{"formula": "baddeleyite-type hafnium oxide", "case": "nearest-neighbor Zr_Hf–La_Hf pair, total spin moment of 1 μB in the 0 charge state and 0 μB in the -1 charge state", "xc": "HISS", "remark": "such values missed their lab check", "emission linewidth at 0 K for electron capture by the 0 charge state [eV]": 0.64}
{"formula": "hexagonal lanthanum oxide", "case": "Ti_La center, N↑ − N↓ equivalent to 1 μB at q = 0 and 0 μB at q = -1, higher-lying local minimum at q = 0", "xc": "HSE06", "remark": "the spin is unsure; a lower electronic state was found; one vibration describes it poorly; the host also self-traps holes; such values missed their lab check", "photoluminescence linewidth at 0 K for recombination of a valence-band hole with the defect in charge state -1 [eV]": 0.37}
{"formula": "β-silicon nitride", "sg": "P6₃/m", "case": "nearest-neighbor V_N–Ti_Si pair, at the N site with 3 Si neighbors (average distance 1.74 Å), spin moment 1 μB in the -2 charge state and 2 μB in the -3 charge state", "xc": "HSE06", "remark": "the spin is unsure; such values missed their lab check", "photoluminescence linewidth at 0 K for recombination of a valence-band hole with the defect in charge state -3 [eV]": 0.53}
{"formula": "4H-silicon carbide", "sg": "P6₃mc", "case": "nearest-neighbor Mg_Si–B_C pair, on a hexagonal Si lattice site and a quasi-cubic C lattice site, total spin moment 1 μB in the 0 charge state and 0 μB in the -1 charge state", "xc": "r2SCAN", "remark": "one charge is never the lowest (negative U); such values missed their lab check", "emission linewidth at 0 K for electron capture by the 0 charge state [eV]": 0.35}
{"formula": "cubic diamond (carbon)", "case": "Cl_C center, total spin moment of 2 μB in the +1 charge state and 3 μB in the 0 charge state", "xc": "HSE06", "remark": "the spin is unsure; such values missed their lab check", "emission linewidth at 0 K for electron capture by the +1 charge state [eV]": 0.49}
{"formula": "rutile SnO2", "sg": "P42/mnm", "case": "Tc on Sn's site, net spin 1 μB at charge +2 and 2 μB at charge +1", "xc": "HISS", "remark": "such values missed their lab check", "emission linewidth at 0 K for electron capture by the +2 charge state [eV]": 0.52}
{"formula": "zinc-blende SiGe", "sg": "F-43m", "case": "Ir on Si's site, an ordered alloy, net spin 1 μB at charge 0 and 0 μB at charge -1", "xc": "r2SCAN", "remark": "the same atoms are lower as another defect; the spin is unsure; such values missed their lab check", "photoluminescence linewidth at 0 K for recombination of a valence-band hole with the defect in charge state -1 [eV]": 0.10}
{"formula": "baddeleyite (zirconia)", "case": "C_O center, at the O site with 4 Zr neighbors (average distance 2.21 Å), spin moment 1 μB in the +1 charge state and 0 μB in the 0 charge state, with the +1 charge state in a metastable structure", "xc": "HSE06", "remark": "one charge is never the lowest (negative U); the host also self-traps holes; such values missed their lab check", "photoluminescence linewidth at 0 K for recombination of a valence-band hole with the defect in charge state 0 [eV]": 0.55}